According to r2SCAN, the Σ25 (430)[001] symmetric tilt grain boundary in fcc Rh has a minimum Rh-Rh distance of 2.39 Å.